Simulation summary

crystal & case & functional & size of the largest atomic moment that opposes the main one (in its PAW sphere) [μB] & size of the largest atomic moment (in its PAW sphere) [μB] \\
\hline
one Kr atom on free-standing graphene with a six-atom hole (one ring) & at the transition state for passing through & HSE06-D3(BJ) on r2SCAN+rVV10 geometries & 0.59 & 0.59 \\
one Ne atom on free-standing graphene with a six-atom hole (one ring) & at the transition state for passing through & rev-vdW-DF2 on r2SCAN+rVV10 geometries & 0.53 & 0.53 \\
one Cl atom on free-standing monolayer h-BN with a single B vacancy & where it lands & rev-vdW-DF2 on r2SCAN+rVV10 geometries & 0.52 & 0.52 \\